Calculated properties

Task: estimate the r2SCAN+rVV10 result for a single Pt adatom on a WS2 monolayer.
Answer: distance to the nearest S atom (at its lowest site) 2.28 Å, height above the clean surface's outermost atom (at its lowest site) 1.22 Å, Bader charge (at its lowest site) 0.05 e and magnitude of its Hirshfeld spin moment (at its lowest site) 0.00 μB

Q: What does r²SCAN give for Ni at the coincidence boundary between Rh (111) and hexagonal wurtzite AlN (000-1) terminated by N (1 solute per 0.75 nm², 4:3 surface unit cell match, twist angle 30°, AlN strain -0.1% and -0.1%) (remark: this method missed its lab check; an idealized interface, with no sites tried inside the AlN; includes a transfer of charge that parted faces wouldn't have)?
A: The Rice-Wang change in the work of separation per solute atom (negative if embrittling) (solute on the AlN fracture surface) is -0.86 eV and the change in the work of separation per area (solute on the AlN fracture surface) is -0.18 J/m².